Crystal	Symmetry	System	Functional	Remark	Formation energy [eV]
Sc10Ga3Sb3	P-62m	neutral Sb vacancy, 32-atom cell, from the pure elements	HSE	doubtful: it includes the strain energy of another functional's geometry	3.92
tungsten molybdenum selenide (WMo2Se6)	-	neutral selenium-on-molybdenum antisite (site 1 of 2) in a sheet, 27-atom supercell, referenced to the pure elements	GGA-PBEsol	-	5.24
magnesium gold antimonide (MgAuSb)	I-4m2	neutral gold monovacancy, -2% biaxial (001) strain, 24-atom supercell, elemental reference states	optB88-vdW	-	0.26
silver molybdenum bromide (Ag2MoBr6)	-	neutral silver-on-molybdenum antisite in a sheet, 36-atom supercell, referenced to the pure elements	PET-OMat-S (machine-learned potential)	-	1.76